1. H2NCH2CH2NH2-assisted aqueous reaction Si(OH)3-NHSiH3 + H2O (Si–N cleavage, silicon nitride cluster model), extra explicit waters: 3, etchant: 1 M, mechanism: associative: ωB97M-V/C-PCM//B3LYP-D4 (remark: this method missed its lab check; the change with temperature is unreliable; ωB97M-V's Si-N barriers are far below those from measured etch rates) log₁₀(k_TST/s⁻¹) per bond (80 °C, [etchant] = 1 M) 1.1